First-principles data

crystal  space group  theory  remark  magnetic moment per atom [μB per atom]
YTe  P63/mmc  DFT (PBE)  -  0.00
CuMnNaSe2  P2_1/m  DFT (PBE)  -  0.00
ZnV2O6  C2221  r²SCAN+U  -  0.00
O2TiV  R-3m  r2SCAN meta-GGA  -  0.25
AlGeKO4  P6_3  r2SCAN meta-GGA  -  0.00
Li3Ni2O5  C2  r²SCAN+U  the magnetic order is undecided  0.00
Li2MgS2  P3m1  r2SCAN meta-GGA  -  0.00
MgNiP  P6_3/mmc  r2SCAN meta-GGA  -  0.00
Br3HSi  Pnma  r²SCAN+D4  -  0.00
TlTbTe4  P4/nbm  r2SCAN meta-GGA  4f moments left out  0.00
Ge2MnPdTh  I-4m2  r2SCAN meta-GGA  -  0.82
AsBePd  P4/nmm  r2SCAN meta-GGA  -  0.00
K2O4Os  I4/mmm  r2SCAN meta-GGA  the magnetic order is undecided  0.18
GaAlGe2Te2  P21/m  r2SCAN meta-GGA  -  0.00
AsSTi  Immm  r²SCAN+rVV10  -  0.00
GaGeNi4  Pmn2_1  DFT (PBEsol)  -  0.00
Bi3BrSe4  P2_1/m  r²SCAN+rVV10  -  0.00
O4PdSe  C2/c  r2SCAN meta-GGA  -  0.00
Ca3Ga2Sn2  Immm  r2SCAN meta-GGA  -  0.00
Cu2GaAlS4  I-4  r²SCANh  -  0.00
BaLaNiO4  I4mm  r2SCAN meta-GGA  the magnetic order is undecided  0.00
monoclinic HO2Y  -  DFT (PBE)  -  0.00
MgNa2Sn  P6_3/mmc  r2SCAN meta-GGA  -  0.00
Bi2Se3Y4  P-3m1  DFT (PBE)  -  0.00